Y-Pd-Al compound YPd4Al8 (I4/mmm); DFT (r2SCAN); reflectance (450 nm): 51 %; reflectance (550 nm): 52 %; reflectance (633 nm): 57 %; reflectance (650 nm): 57 %
Mg-Au-Al compound MgAu4Al3 (I4/mmm); DFT (r2SCAN); reflectance (450 nm): 84 %; reflectance (550 nm): 81 %; reflectance (633 nm): 81 %; reflectance (650 nm): 81 %